With PBEsol, we obtain for an As substitutional on S in K$_2$Na$_2$SSe in P4mm (1 in every 4 substituted) (remark: doubtful: differences from other cells or methods may come from unequal k-meshes, smearings or other settings) a largest on-site spin moment of 0.532 Bohr magnetons.

With rev-vdW-DF2, we obtain for a (001)-oriented surface of barium strontium germanide BaSrGe$_3$ in Cmcm (thickness t = 8.4 Å) (remark: doubtful: it includes the strain energy of another functional's geometry) a specific surface energy of 0.61 J/m2.

Calculations on a (110)-oriented surface of mercury zinc selenide HgZnSe$_2$ in I$\bar{4}$2d (thickness t = 4.2 Å) with PBEsol yield a computed band gap of 1.67 eV.

With GAM, we obtain for an As substitutional on Ge (4-fold site) in zirconium copper germanide ZrCuGe$_2$ in P4/nmm (1 in every 16 substituted) a DOS near E$_F$ (about ±0.4 eV) of 0.302 states/eV per atom.

With PET-OMat-S (machine-learned potential), we obtain for Ga$_3$BN$_2$P$_2$ in P3m1 a bulk modulus B$_0$ of 119 GPa.

Calculations on a Cs-on-K substitution (site 1 of 2) in RbK2BiI6 in R3 (substituted fraction x = 1/8) with evGW0@r²SCAN yield a computed largest eigenvalue gap in the neighborhood of the Fermi level of 5.221 eV and a computed energy gap between occupied and unoccupied states of 5.221 eV.

With SevenNet-l3i5 (machine-learned potential), we obtain for SrCuBiS3 in P21/m a volume per atom of 24.1 A^3/atom.

With r2SCAN, we obtain for a Sr substitutional on Rb in rubidium copper oxide RbCuO in I4/mmm (1 in every 12 substituted) (remark: doubtful) a total magnetization of the cell of 0.333 Bohr magnetons and a largest on-site spin moment of 0.007 Bohr magnetons.

With PET-OMat-S (machine-learned potential), we obtain for a (11$\bar{2}$0)-oriented surface of V$_2$NAs in P6$_3$/mmc (thickness t = 4.6 Å) a specific surface energy of 1.51 J/m2.

Calculations on a neutral Ga antisite on the Zr site in Zr$_3$RhGa$_5$ intermetallic in P31m (27-atom host supercell, chemical potentials taken from the elemental phases) with PET-OMAD-S (machine-learned potential) yield a ΔE$_f$ of 1.85 eV.

With r2SCAN, we obtain for a (010)-oriented surface of plutonium osmium boride PuOsB$_4$ in Cmmm (thickness t = 9.4 Å) (remark: not the ground state) a magnetization M of 0.72 μ_B/atom.

Calculations on a Bi-on-Pt substitution in K2BaPtO4 in I-4m2 (substituted fraction x = 1/4) with TM (remark: doubtful: it includes the strain energy of another functional's geometry) yield a ΔE$_{sub}$ of -0.48 eV.

Calculations on Ag$_{2}$BeSnTe$_{4}$ in I-42m, no. 121 with HSE06 (remark: doubtful: it includes the strain energy of another functional's geometry) yield a heat of formation of -0.26 eV per atom.

Calculations on a C substitutional on P in tantalum cobalt phosphide Ta$_4$CoP in P4/mcc (1 in every 4 substituted) with r2SCAN yield a ΔE$_{sub}$ of 2.45 eV.

Calculations on ScMo$_2$Al$_3$In intermetallic in Fmm2 with PBEsol yield a volume per atom of 17.1 A^3/atom.

With HISS, we obtain for a thin film exposing the (110) face of MgRuGa intermetallic (around 14 angstroms thick, outermost gallium swapped out for tin) a computed band gap of 0.00 eV.